formula, space group, theory, energy separation ΔE to the next valence band [eV]
As4Ba3Sn, "Pnma, No. 62", r2SCAN+rVV10, 0.00
ScInSnF6, P3m1, r2SCAN+rVV10, 1.52
Ag3Cl2F6V, "C2/m, No. 12", DFT-r2SCAN, 0.07
Ca4Sb3, "Pbam, No. 55", r2SCAN+rVV10, 0.00
strontium chromate(VI) (SrCrO4), "Cmcm, No. 63", DFT-r2SCAN, 0.00
PbSr2, "Pnma, No. 62", DFT-r2SCAN, 0.17
Br3CsIn2, "Pmc21, No. 26", r2SCAN+rVV10, 0.13
Cl4Na2Sr, "Cmcm, No. 63", r2SCAN+rVV10, 0.05
Al2N4Sr3, "Pnna, No. 52", DFT-r2SCAN, 0.00
ordered GeTe0.5Se0.5, "R3m, No. 160", r2SCAN+rVV10, 1.41
CsClO3, R3m, DFT-r2SCAN, 0.24
Cs2I5In, "I4mm, No. 107", r2SCAN+rVV10, 0.03
Li4PrEr3Te8, R-3m, r2SCAN+rVV10, 0.00
lanthanum oxytelluride (La2O2Te), "P63/mmc, No. 194", DFT-r2SCAN, 0.00
ordered Ga0.5Al0.5P, "P-4m2, No. 115", DFT-r2SCAN, 0.00
CeCs2Li2S4, "C2/m, No. 12", r2SCAN+rVV10, 0.34
KRhCdH6, P312, DFT-r2SCAN, 0.00
InLiTe4Zn2, "I-42m, No. 121", r2SCAN+rVV10, 0.00
β-dipotassium ditelluride, -, r2SCAN+rVV10, 0.00
Cl6InSrY, "P-31c, No. 163", r2SCAN+rVV10, 0.31
F6FrTa, "R-3, No. 148", DFT-r2SCAN, 0.00
Na3Ce2AgSe6, C2/m, r2SCAN+rVV10, 0.00
SeSr3Te2, "P-3m1, No. 164", r2SCAN+rVV10, 0.00
BaTi2O5, Pnma, DFT-r2SCAN, 0.00